DFT results

compound	space group	system	method	remark	result
SrSbAs	No. 156	-	r2SCAN+D3(BJ)	-	density of states N(E) averaged over approximately E$_{F}$ ± 0.2 eV 0.194 states/eV per atom
Hf$_{3}$N$_{2}$	No. 160	-	r2SCAN+rVV10	-	density of states N(E) averaged over approximately E$_{F}$ ± 0.2 eV 0.528 states/eV per atom
SnGe3	P-4m2	+2.25% shear strain between [110] and [001]	r2SCAN-L	-	density of states N(E) averaged over approximately E$_{F}$ ± 0.2 eV 0.041 states/eV per atom
YRu2GeSi	I4mm	+3% biaxial strain in the (001) plane, other dimensions held	rMS-RPBEl	doubtful: the average over energy may be far from the value at the Fermi level itself, and can even change the other way	density of states N(E) averaged over approximately E$_{F}$ ± 0.2 eV 0.465 states/eV per atom
PtTa$_{2}$S$_{4}$Se$_{2}$	No. 12	-	BEEF-vdW	-	density of states N(E) averaged over approximately E$_{F}$ ± 0.2 eV 0.170 states/eV per atom
TiSi	No. 123	-	r2SCAN	doubtful	density of states N(E) averaged over approximately E$_{F}$ ± 0.2 eV 0.466 states/eV per atom
CsCl-type CoGa	-	-	r2SCAN+SOC	-	density of states N(E) averaged over approximately E$_{F}$ ± 0.2 eV 0.625 states/eV per atom; mean magnitude of the group velocity on the Fermi surface 2.634 10⁵ m/s; isotropically averaged Drude plasma energy 4.072 eV; orientation-averaged ρλ product 15.71 10⁻¹⁶ Ω m²
BaPd$_{2}$Au$_{4}$	No. 139	-	PBEsol	-	density of states N(E) averaged over approximately E$_{F}$ ± 0.2 eV 0.381 states/eV per atom; polycrystalline shear modulus in the Voigt-Reuss-Hill approximation 35.87 GPa; polycrystalline Young's modulus (Hill) 97.83 GPa; C$_{11}$ 159.3 GPa; C$_{12}$ 121.5 GPa; C$_{13}$ 80.03 GPa
Ba$_{2}$Sr$_{3}$Pd	No. 71	-	MS0	-	density of states N(E) averaged over approximately E$_{F}$ ± 0.2 eV 0.913 states/eV per atom
CsCl-type RuAl	-	+1% biaxial strain in the (110) plane, other dimensions held	r2SCAN	-	density of states N(E) averaged over approximately E$_{F}$ ± 0.2 eV 0.783 states/eV per atom; mean magnitude of the group velocity on the Fermi surface 5.671 10⁵ m/s; isotropically averaged Drude plasma energy 7.865 eV; orientation-averaged ρλ product 5.662 10⁻¹⁶ Ω m²; E$_{strained}$ − E$_{unstrained}$ 4.291 meV per atom; direction-averaged in-plane stress σ$_{ip}$ (positive for tension) 4.982 GPa
Mg$_{3}$RhCd$_{2}$	No. 123	-	HSE06	-	density of states N(E) averaged over approximately E$_{F}$ ± 0.2 eV 0.217 states/eV per atom
alpha-NbPd$_{3}$	-	+5.4% shear strain between [110] and [001]	optB86b-vdW	-	density of states N(E) averaged over approximately E$_{F}$ ± 0.2 eV 0.483 states/eV per atom; mean magnitude of the group velocity on the Fermi surface 4.489 10⁵ m/s; E$_{strained}$ − E$_{unstrained}$ 16.15 meV per atom; tangential stress 6.297 GPa
SrBi$_{2}$Se$_{6}$	No. 162	-	rMGGAC	-	density of states N(E) averaged over approximately E$_{F}$ ± 0.2 eV 0.441 states/eV per atom
YAu2Al2	I4/mmm	-	r2SCAN+SOC	-	density of states N(E) averaged over approximately E$_{F}$ ± 0.2 eV 0.472 states/eV per atom
Ti$_{2}$Ni$_{2}$Cu$_{2}$InAl	No. 115	-	HSE06	-	density of states N(E) averaged over approximately E$_{F}$ ± 0.2 eV 0.348 states/eV per atom
Cr3Si-type Mo$_{3}$Si	-	-	HSE06	-	density of states N(E) averaged over approximately E$_{F}$ ± 0.2 eV 0.342 states/eV per atom